Computed values

Formula  Space group  Theory  Mean bond length between the Mg site and its 6 nearest neighbours [Å]
MgPb2SnTe3S  Pm  r2SCAN meta-GGA  3.030
Ba2SrMgS4  P2/m  r2SCAN meta-GGA  2.845
MgHg4Se2Te3  C2/m  DFT (PBEsol)  2.848
MgSb4  P2_1/c  DFT (PBEsol)  2.985